First-principles data

FrNaH2 (P4/nmm), neutral H interstitial, 32-atom cell by r2SCAN (remark: doubtful: the cell's symmetry or starting geometry may have kept it from a lower structure) -> net spin moment of the cell 1 μB, largest spin moment on one atom 0.698 μB
tetragonal PtS (P42/m), Mo(Pt) defect (site 3 of 3), sublattice concentration 1/16 by PBEsol+SOC (remark: doubtful: the moment doesn't fit the electron count, so bands are partly filled on this k-mesh) -> net spin moment of the cell 3.875 μB, largest spin moment on one atom 2.550 μB, largest orbital moment on one atom, in size 0.036 μB